Simulation summary

| Crystal | Symmetry | System | Method | Result |
|---|---|---|---|---|
| B2 YIn | Pm-3m | (111) facet, a half layer of In termination above Y | r2SCAN | displacement of surface indium atoms away from the middle of the slab -0.23 Å |
| HfZrO4 | Pc | Al–C complex (Al_Hf–C_O), an ordered alloy | HSE06 | (0/3+) level relative to the valence band maximum 3.44 eV; (0/3+) level's depth below the conduction band minimum 2.14 eV; (3-/0) level relative to the valence band maximum 3.56 eV; (3-/0) level's depth below the conduction band minimum 2.02 eV |
| Mg2Ir5AlB2 | P4/mbm | (110) surface, ending in half a plane of Al over MgIr2 | r2SCAN | displacement of surface aluminum atoms away from the middle of the slab -0.22 Å |
| InZr4N3 | P63/mmc | (10-10) facet, In (out of InZr2N2) termination above 2 Zr (out of Zr4N2), 2 N (out of InZr2N2), InZr2 (out of InZr2N2), Zr2N2 (out of Zr4N2), Zr2N2 (out of InZr2N2) and InZr2N2 | r2SCAN | displacement of surface indium atoms away from the middle of the slab -0.10 Å |